According to r²SCAN, Sr2PtSn3 (Fmmm) has an interband part of Im ε(ω) at a photon energy of 3 eV of 12 and an interband part of Im ε(ω) at a photon energy of 5 eV of 5.0. At the r²SCAN level, BaMgAg4In2 (R-3m) shows an interband part of Im ε(ω) at a photon energy of 3 eV of 9.5 and an interband part of Im ε(ω) at a photon energy of 5 eV of 3.2. According to r²SCAN, RhPdCu6 (P4/mmm) has an interband part of Im ε(ω) at a photon energy of 3 eV of 12 and an interband part of Im ε(ω) at a photon energy of 5 eV of 6.1. According to r²SCAN, Y2CmN3 (P-3m1) has an interband part of Im ε(ω) at a photon energy of 3 eV of 4.7 and an interband part of Im ε(ω) at a photon energy of 5 eV of 4.6.